Calculated properties

## bare TiN (100) substrate, surface N atom (bonded to 5 Ti, and to C of the adsorbate; level with the adsorbate-free surface's top heavy atom) beside intact adsorbed CH2, θ = 0.86 nm⁻²
r2SCAN ΔSCF on r2SCAN+rVV10 geometries results
remark: its lab check passed, but had no case like this
N 1s binding energy (referenced to the Fermi level, calibrated to one measured line): 397.95 eV
N 1s BE shift from the substrate signal: 0.73 eV
initial-state component of the N 1s binding energy shift with respect to the substrate line: 0.51 eV
N 1s XPS shift due to final-state effects, measured from the substrate's own peak: 0.22 eV